Calculated properties

Task: estimate the r²SCAN result for the Fe-Ni compound FeNi5 in Cmmm.
Answer: ΔHf -0.1 eV atom⁻¹